crystal; system; theory; remark; result
free-standing slab model of the (101) surface of polar orthorhombic Pmn2_1 HfO2 containing 6 cation layers; 3.4 × 5.1 × 3.8 Å indexing cell, 2 H2O adsorbed per 26 Å² cell on both top and bottom faces, faces labelled by as-cut polarization; r²SCAN+rVV10; "this method missed its lab check; the film left that phase as it relaxed, and what it became depends on the search; rough, as the bare film leaves this phase"; energy change from the bare film (per H2O taken up, negative if favorable) -1.547 eV
zinc-blende gallium arsenide; Ga-S pair (Ga_As–S_As), charge state +1, S = 1, approximately Cs symmetry; DD-PBE0 on HSE06 geometries; the ground state is unsure; "net spin on all the As atoms 0.86 electrons; net spin on all the Ga atoms 1.14 electrons; net spin on all the S atoms 0.00 electrons"